1. CuSnO2 in P4/nmm: LDA E_form -0.97 eV/atom
2. BiMg in P-6m2, +2% biaxial strain in the (0001) plane: PBE electronic DOS in a window of about ±0.2 eV centered on the Fermi energy 0.528 states/eV per atom, average Fermi velocity 9.737 10⁵ m/s
3. RhRu5 in Pmm2: PBE electronic DOS in a window of about ±0.4 eV centered on the Fermi energy 0.920 states/eV per atom
4. Mo3WN4 in P-6m2: r2SCAN electronic DOS in a window of about ±0.2 eV centered on the Fermi energy 0.339 states/eV per atom
5. Ni5PdPt3Fe3 in Pm, +1% uniaxial strain along [100]: PBE calculated energy band gap 0.00 eV
6. Si4GeSn3 in P2, +1% uniaxial strain along [010]: GFN1-xTB (tight binding) strain energy per atom 0.497 meV per atom, σ (uniaxial, tension positive) 0.513 GPa
7. SnTe in F-43m: MACE-MPA-0 (machine-learned potential) (remark: doubtful: it includes the strain energy of another functional's geometry) total energy with respect to the Cmcm structure 209.5 meV per atom
8. Sn5PbBa4O15 in P4/mmm, +6.75% shear strain between [100] and [001]: LDA strain energy per atom 18.37 meV per atom, shearing stress (τ) 6.449 GPa